According to r2SCAN+rVV10, the reaction Zr(CH3)* + F* + CH4(g) → Zr(CH3)2* + HF(g) at a top Zr atom (originally bonded to 6 F) on β-ZrF4(100) (1.54 nm² cell) (remark: not checked against measurements) has a reaction energy of the ligand's uptake of 2.62 eV. At the RPBE//r2SCAN+rVV10 level, the reaction Al(dmae)* + F* + Hdmae(g) → Al(dmae)2* + HF(g) (dmae = 2-dimethylaminoethoxide) at a top Al atom (originally bonded to 3 O and 3 F) on fluorinated α-Al2O3(0001), with 15.3 F per nm² (1.37 nm² cell) (remark: not checked against measurements; a state may be metastable) shows a reaction energy of the ligand's uptake of 1.43 eV. At the HSE06-D3(BJ)//r2SCAN+rVV10 level, the reaction Zr* + pyridine(g) → Zr(py)* (py = pyridine) at the added Zr atom (originally bonded to 6 F) on β-ZrF4(100) with one extra ZrF4 unit (lateral cell area of 1.54 nm²) (remark: not checked against measurements) shows a reaction energy of the ligand's uptake of -1.78 eV. At the ωB97M-V//r2SCAN+rVV10 level, the reaction Hf* + NH3(g) → Hf(NH3)* at a top Hf atom (originally bonded to 6 F) on a-HfF4 (lateral cell area of 1.39 nm²) (remark: not checked against measurements; one site of one small amorphous model) shows a reaction energy of the ligand's uptake of -1.72 eV.